C<sub>4</sub>H<sub>2</sub>N<sub>4</sub>S<sub>4</sub> (C2/c) (under an applied pressure of 4.5 GPa) was studied in rVV10 (remark: doubtful: two programs disagree under rVV10), where its mean electron effective mass equals 2.03 m_e.
Within mBEEF, In2GaAl2N5 (I-4m2) is found to have a mean electron effective mass of 0.19 m_e.
rhombohedral aluminium carbide (sheared by +3.38% between the [0001] and [11-20] axes) was studied in DFT-LDA, where its mean electron effective mass equals 0.36 m_e.
NaBrF<sub>6</sub> (R-3m) was studied in optB88-vdW (remark: doubtful), where its mean electron effective mass equals 2.50 m_e.
NbOBrI<sub>2</sub> (C2/m) ((010)-plane biaxial strain: +1%) was studied in rev-vdW-DF2, where its mean electron effective mass equals 2.20 m_e.
Within DFT (PBEsol), Na<sub>2</sub>GeN<sub>2</sub> (C2/m) is found to have a mean electron effective mass of 0.28 m_e.
Within DFT-LDA, calcium hafnium sulfide (R-3) is found to have a mean electron effective mass of 1.15 m_e.
Within HSE06 hybrid DFT, Ga4SnSb2Te (Fmm2) (Fmm2 order) is found to have a mean electron effective mass of 0.03 m_e.
Sr<sub>4</sub>Li<sub>4</sub>As<sub>3</sub>P (Pm) was studied in HSE06 hybrid DFT, where its mean electron effective mass equals 0.44 m_e.
SrPtF6 (Fm-3m) (+1.5% biaxial strain in the (001) plane) was studied in DFT (PBEsol) (remark: doubtful), where its mean electron effective mass equals 1.65 m_e.
PtAgTlF<sub>6</sub> (P312) was studied in DFT (PBEsol), where its mean electron effective mass equals 1.46 m_e.
Within r2SCAN meta-GGA, K2PbMnV2O8 (P-3m1) is found to have a mean electron effective mass of 1.68 m_e.
Sc<sub>2</sub>S<sub>2</sub>Te (Immm) (+3% (001) biaxial strain, out-of-plane dimension fixed) was studied in DFT (PBEsol), where its mean electron effective mass equals 0.63 m_e.
BiGaPt<sub>2</sub>Zr<sub>2</sub> (I-42d) ((110)-plane biaxial strain: -1%) was studied in r2SCAN+D3(BJ)-ATM, where its mean electron effective mass equals 0.85 m_e.
Sc<sub>2</sub>NaRbS<sub>4</sub> (P-6m2) was studied in TM, where its mean electron effective mass equals 0.66 m_e.
C<sub>2</sub>H<sub>6</sub>Hg (P2<sub>1</sub>/c) was studied in r2SCAN meta-GGA, where its mean electron effective mass equals 0.85 m_e.
HfSi<sub>6</sub>C<sub>7</sub> (Imm2) was studied in r2SCAN meta-GGA, where its mean electron effective mass equals 0.39 m_e.
Within AM05, LiNbO3-type magnesium metatitanate ((0001)-plane biaxial strain: -2%) is found to have a mean electron effective mass of 1.77 m_e.
Within mBJ, Sc2InGaO6 (R3) (-0.75% uniaxial strain along [11-20]) is found to have a mean electron effective mass of 0.54 m_e.
Within DFT (PBEsol), lutetium trifluoride (Pmmn) (at the lattice parameters of LaF<sub>3</sub>) is found to have a mean electron effective mass of 0.48 m_e.
ZrS2 (P63mc) (-1% biaxial strain in the (0001) plane) was studied in r2SCAN+rVV10 (remark: doubtful: the result may have an error that comes from the set-up or the analysis), where its mean electron effective mass equals 0.72 m_e.
C<sub>9</sub>H<sub>11</sub>ClN<sub>2</sub>O (P-1) was studied in HISS (remark: doubtful), where its mean electron effective mass equals 4.25 m_e.
4H-ZnS (P63mc) (+5.4% shear strain between [0001] and [1-100]) was studied in DFT (PBEsol), where its mean electron effective mass equals 0.17 m_e. In the lab, unstrained ZnS (phase not stated) shows an electron mass of 0.28 m_e (300 K).
InScCu<sub>2</sub>O<sub>4</sub> (R-3m) was studied in r2SCAN meta-GGA, where its mean electron effective mass equals 0.64 m_e.
LiScHf2O6 (R3) (on the lattice of LiScPb2O6) was studied in HSE06 hybrid DFT, where its mean electron effective mass equals 1.64 m_e.
Within r2SCAN+D3(BJ), FeAuIBr<sub>3</sub> (P1) (remark: doubtful) is found to have a mean electron effective mass of 3.72 m_e.
CuBaTeF (P4/nmm) was studied in DFT (PBEsol), where its mean electron effective mass equals 0.33 m_e.
NbAg<sub>3</sub>Se<sub>2</sub>Te<sub>2</sub> (Fmm2) (at the lattice parameters of K<sub>3</sub>NbSe<sub>2</sub>Te<sub>2</sub>) was studied in TM, where its mean electron effective mass equals 1.39 m_e.
Within r2SCAN meta-GGA, Cs<sub>2</sub>SF<sub>2</sub>Br<sub>4</sub> (I4/mmm) is found to have a mean electron effective mass of 0.67 m_e.
Sr<sub>2</sub>BO<sub>3</sub>Br (P321) was studied in LAK, where its mean electron effective mass equals 0.53 m_e.
α-krypton difluoride (under an applied pressure of 2 GPa) was studied in rev-vdW-DF2, where its mean electron effective mass equals 0.94 m_e.
Within rev-vdW-DF2, Mo<sub>2</sub>WSe<sub>4</sub>Te<sub>2</sub> (P3m1) (under uniaxial strain of +3.6% in the [11-20] direction, other dimensions fixed) is found to have a mean electron effective mass of 0.69 m_e.